First-principles data

crystal; method; d(N_ads–Ru_surf), shortest [angstrom]; intra-adsorbate C–H bond length [angstrom]; intra-adsorbate C–N bond length [angstrom]; intra-adsorbate N–H bond length [angstrom]
adsorbed CH3NH2 on Ru(0001); rev-vdW-DF2; 2.21; 1.10; 1.48; 1.03